DFT results

Ca2AlCrF10 (P-1, #2); MS0; net magnetic moment μ: 0.21 μ_B/atom
Mn2FeSn (F-43m), (110) surface, 6.3 Å film; HISS; net magnetic moment μ: 2.94 μ_B/atom
Sm2BiO2 (I4/mmm, #139); BEEF-vdW; net magnetic moment μ: 2.06 μ_B/atom
Co2TeO3Cl2 (P21/m), sheet, 1 layer; HSE; net magnetic moment μ: 0.75 μ_B/atom
Pt10NiPd (Cm, #8); r²SCAN; net magnetic moment μ: 0.26 μ_B/atom
half-Heusler NiMnSb (1 1 0), 4.1 Å film; GGA-PBEsol; net magnetic moment μ: 1.34 μ_B/atom
europium oxyfluoride (R-3m, #166); BEEF-vdW; net magnetic moment μ: 2.00 μ_B/atom
FeRuRh8Ni2 (Cm); GGA-PBEsol; net magnetic moment μ: 0.44 μ_B/atom
Pt2NiAg (1 1 0) (P4/mmm, #123), 3.9 Å film; r²SCAN; net magnetic moment μ: 0.50 μ_B/atom
La3Cr2N6 (I4/mmm, #139); vdW-DF (remark: doubtful); net magnetic moment μ: 0.19 μ_B/atom
La2CoRhO6 (11-20) (R-3, #148), 5.6 Å film; HSE; net magnetic moment μ: 0.20 μ_B/atom
iron(II) selenate (1 0 0) (Pmn2_1, #31), 11.9 Å film; EV93 (remark: not the ground state); net magnetic moment μ: 0.67 μ_B/atom